First-principles data

reduced-density amorphous InGaZnO<sub>4</sub> (ρ = 5.24 g cm⁻³), In atom (bonded to 5 O; to 4 O without the defect; 3.32 Å from the defect) at interstitial H (charge -1; as H on metal; nearest metals Zn at 1.6 Å, In at 2.0 Å, Ga at 2.9 Å, Ga at 3.1 Å and In at 3.3 Å) by DFT-r2SCAN (remark: not checked against measurements; a learned potential made the glass; usually not the lowest form at this charge; without the cell's charged background, about 0.2 eV higher per unit of positive charge; with the core hole its sign may differ) => initial-state In 1s binding-energy shift (relative to its element's mean in the defect-free film) -0.01 eV, initial-state In 1s binding-energy shift (relative to the same atom without the defect) -0.47 eV
hydroxylated (101) surface of α-cristobalite SiO<sub>2</sub>, 4.9 OH nm⁻², all single silanols, reaction O-SiMe2(NMe2)* + H2 → O-SiHMe2* + HNMe2 (co-reactant's ligand exchange; following O-H* + SiMe2(NMe2)2 → O-SiMe2(NMe2)* + HNMe2; the grafted Si is bonded to one O of the surface), surface cell area 1.63 nm² by r2SCAN+rVV10 => length of the new Si-H bond in the product 1.49 Å